DFT results

Crystal & Symmetry & Case & Method & Remark & Result \\
\hline
tantalum hemicarbide & P-3m1, No. 164 & vacancy-mediated bismuth diffusion, on the Ta sublattice, in a pair with one Ta vacancy & RPBE on r2SCAN geometries & not checked against measurements; activation energies built on it missed their lab check & in-plane migration barrier, (001) plane 5.29 eV; upper bound on the migration barrier for three-dimensional diffusion 7.33 eV; highest saddle-point energy for solute jumps, relative to the most stable solute–vacancy pair 5.29 eV \\
amorphous In-Zn oxide (In:Zn = 1:5) & - & Zn atom (with a share of the trapped electrons; neighbours O at 1.95, 2.04 and 2.06 Å; nearest metal Zn at 2.46 Å; 1.81 Å from the defect) at an O vacancy (charge 0; the missing O was bonded to 4 Zn; nearest metals Zn at 1.7 Å, Zn at 1.7 Å, Zn at 1.8 Å, Zn at 2.4 Å and Zn at 3.2 Å) & DFT-r2SCAN & such values missed their lab check; a learned potential made the glass & ⁶⁷Zn quadrupole coupling constant (C_Q) 16.5 MHz; quadrupole asymmetry parameter η 0.78 \\
Na atom dissolved interstitially in amorphous NbN & - & seeded in the largest open-volume sites and relaxed, site-averaged & PBEsol on r2SCAN geometries & the same calculation in r2SCAN missed its lab check; a learned potential made the glass; the glass settled further at some sites; single hops understate the barrier to diffusion & minimum single-hop barrier 1.86 eV \\
diamond cubic silicon & - & interstitial oxygen adjacent to a substitutional platinum impurity, total magnetization (μB): 0 for q = 0, 1 for q = -1 & DFT-r2SCAN & such values missed their lab check & emission bandwidth at 0 K for hole capture by a center of charge -1 0.10 eV \\